Calculated properties

* HfO2 (Pca21), C on O's site, charge +1, spin 1/2, on the O site with 4 Hf at a mean 2.18 Å, about C1 symmetry, nucleus: Hf with 7 O at 2.04 to 2.25 Å, 4.52 Å from the atom with the most spin: PBEsol on HSE06 geometries (remark: the electron may be partly the host's own; the isotropic part lacks core polarization) A_iso(¹⁷⁷Hf) 13.9 MHz, dipolar ¹⁷⁷Hf hyperfine coupling constant T (A∥ = a_iso + 2T) 1.22 MHz